First-principles data

[CCSD(T)//ωB97X-D3(BJ)] gaseous GaH3, name: gallium trihydride (remark: not checked against measurements): IP_ad (cation is a complex of weakly interacting fragments) = 10.29 eV, vertical electron affinity (VEA) = 0.18 eV, EA_adiab = 0.30 eV, first VDE of the corresponding monoanion = 0.82 eV
[rev-vdW-DF2] NiCp2 adsorbed on bare TiN(100), associative (non-dissociative) adsorption at 0.86 nm⁻² (remark: the same calculation in r2SCAN+rVV10 missed its lab check; at best metastable, as a reacted form is lower in r2SCAN+rVV10): ΔE_ads (negative means binding) = -0.84 eV
[ωB97M-V//ωB97X-D3(BJ)] gaseous HfF(NH3), name: amminefluorohafnium (remark: not checked against measurements; a ground state's spin is unsure; more diffuse functions might bind the anion more): EA_adiab = 0.02 eV, first VDE of the corresponding monoanion = 0.02 eV
[HSE06] rutile (TiO₂), H–H defect pair (Hᵢ–Hᵢ), charge 0, spin 1, about C1 symmetry, nucleus: O with 3 Ti at 1.89 to 2.04 Å and 1 H at 2.02 Å, 5.73 Å from the atom with the most spin: smallest-magnitude principal value of the ¹⁷O hyperfine tensor = 0.16 MHz, oxygen-17 hyperfine interaction tensor eigenvalue with the middle absolute value = 3.76 MHz, largest-magnitude principal value of the ¹⁷O hyperfine tensor = 4.87 MHz, core-polarization contribution to the ¹⁷O isotropic hyperfine coupling constant = -0.60 MHz
[DLPNO-CCSD(T)/CBS//B3LYP-D4 plus ωB97M-V/SMD solvation] transformation of H₂O plus SnH₃(GeH₃) into GeH₃(OH) plus SnH₄ under aqueous conditions, undissociated solutes at 1 mol L⁻¹ in pure water, no explicit solvent molecules (remark: checked against only a few measurements): ΔG at 25 °C = 24.6 kJ mol⁻¹
[r²SCAN+rVV10] Co-doped antipolar orthorhombic Pbca Hf₀.₅Zr₀.₅O₂ with 6.25% Co on the cation sites and 3.12% charge-compensating O vacancies on the O sites, fully relaxed Hf₁₅Zr₁₅Co₂O₆₂ supercell, one special quasi-random structure: effective number of nearest neighbors of O = 3.4, average first-shell bond length of O = 2.132 Å
[transition-state theory on ωB97M-V//r²SCAN+rVV10] amorphous HfO2 with 6.7 OH per nm², reaction O-H* + HfCp2Cl2 → O-Hf(C5H5)2Cl* + HCl (HfCp2Cl2 = dichlorobis(cyclopentadienyl)hafnium) at a full inhibitor layer of (dimethylamino)trimethylsilane (bound by SiMe3(NMe2) + H* → SiC3H9* + C2H7N; 2.5 per nm²), less one molecule per cell,, 1.19 nm² cell, gas at 10 Pa (remark: not checked against measurements; from a constrained structure, not a true saddle; one patch of a glass that a learned potential made; with estimated vibrations): base-10 logarithm of the per-site net rate in s⁻¹ at 150 °C, assuming no competing reactions = -4.0, base-10 logarithm of the per-site net rate in s⁻¹ at 250 °C, assuming no competing reactions = -3.1, base-10 logarithm of the per-site net rate in s⁻¹ at 350 °C, assuming no competing reactions = -2.6
[r²SCAN-D4//ωB97X-D3(BJ)] gas-phase ion-pair formation e⁻ + InMe(NMe2)2 → InMe(NMe2)⁺ + NMe2⁻ + e⁻ (remark: not checked against measurements): thermodynamic threshold energy at 0 K = 7.95 eV
[r2SCAN] non-crystalline In–Ga–Zn oxide with [In]:[Ga]:[Zn] = 2:1:2, O atom (bonded to 1 In, 1 Ga and 1 Zn; 2.92 Å from the defect) at an O vacancy holding one H (charge +1; as H on metal; the missing O was bonded to 3 In and 1 Zn; nearest metals Zn at 1.8 Å, In at 2.2 Å, In at 2.4 Å, In at 2.6 Å and In at 3.2 Å) (remark: such values missed their lab check; a learned potential made the glass): C_Q(¹⁷O) = -3.45 MHz, quadrupolar asymmetry parameter ηQ = 0.64
[HSE06 on r²SCAN geometries] amorphous In-Zn mixed oxide with a molar In-to-Zn ratio of 5:1, In atom (with a share of the trapped electrons; neighbours O at 2.13, 2.23 and 2.39 Å; nearest metal In at 2.99 Å; 3.69 Å from the defect) at interstitial H (charge -1; as a hydroxyl; nearest metals Zn at 2.1 Å, In at 2.5 Å, In at 2.5 Å, In at 2.6 Å and In at 3.2 Å) (remark: such values missed their lab check, which had only other elements; a learned potential made the glass; it may ionize in a larger cell; metals trap two of the electrons, and in HSE06 such forms are almost never as stable as charge +1): QCC C_Q for In-115 = 316 MHz, quadrupolar asymmetry parameter ηQ = 0.67
[ωB97M-V//PBE0-D3(BJ)] gas-phase reaction Sc(OMe)3 + NH3 → Sc(NH2)(OMe)2 + MeOH (remark: not checked against measurements; the saddle lies below the separated products; the reactants first form a complex; the barrier from the reactants' complex may be much higher): one-step enthalpic barrier at 298 K, measured from the isolated reactants = -23.1 kJ mol⁻¹, one-step Gibbs free energy barrier at 298 K and 1 bar relative to the separated reactants = 26 kJ mol⁻¹, one-step Gibbs free energy barrier at 500 K and 1 bar relative to the separated reactants = 60 kJ mol⁻¹, one-step Gibbs free energy barrier at 700 K and 1 bar relative to the separated reactants = 93 kJ mol⁻¹
[scalar-relativistic LDA] isolated B⁰–Xe⁰ atom pair, lowest-lying state found, unrestricted orbitals (remark: unlike r2SCAN's): Nα − Nβ at R = 0.15 Å = 1, Nα − Nβ at R = 0.35 Å = 1, Nα − Nβ at R = 1.1 Å = 1, Nα − Nβ at R = 1.2 Å = 1, Nα − Nβ at R = 1.3 Å = 1, Nα − Nβ at R = 1.4 Å = 1
[PBEsol] rutile TiO2 with 5 Hf for Ti in 8 formula units, one quasi-random cell, stress-free, space group Imm2, the ideal rutile cell's axes a ≤ b, single domain at 0 K and fixed strain (remark: the same calculation in r2SCAN+rVV10 missed its lab check; the cell is polar, so this may be a frozen ferroelectric's response; undoped rutile TiO2 comes out much too soft): lowest principal static k-value = 29.2, median eigenvalue of the static permittivity tensor εs = 53.8, max. principal static k-value = 56.9
[r2SCAN] α-NbO₂ in #88, substitutional S impurity at the O site (SO), Wyckoff position 16f, coordinated by 3 Nb at 2.04 Å on average (remark: this charge state isn't settled): Bader charge on S for defect charge state q = +2 = -0.92 e
[ωB97X-D3(BJ)] encounter complex for gas-phase conversion of WCl₅ and SiH(CH₃)₃ into WHCl₄ and SiCl(CH₃)₃ by ligand exchange, S = 1/2: entropy difference ΔS vs. free reactants (298 K, 1 bar) = -152.0 J/(mol K), net Hirshfeld charge on the first reactant moiety = -0.17 e, total spin population on the atoms of the first reactant = 1.00
[ωB97M-V/SMD//B3LYP-D4 with 12 explicit outer waters plus a DLPNO-CCSD(T) correction found without them] aqueous-phase ligand substitution step [SiO(H₂SiO₄)(OH)₂]²⁻ + H₄SiO₄ ⇄ [SiO(H₂SiO₄)(H₃SiO₄)(OH)]²⁻ + H₂O, ligand, in any protonation state: silicate (remark: not checked against measurements, and ωB97M-V/SMD's mean absolute error on binding constants is 1.8 log units): logarithmic equilibrium constant log K at 25 °C = 4.9